formula & space group & theory & calculated band-gap energy [eV] \\
\hline
NbMo2C2 & R-3m & SG4 & 0.0 \\
Zr6Cr3Ir2Pd & Cmmm & PBEsol+DMFT & 0.0 \\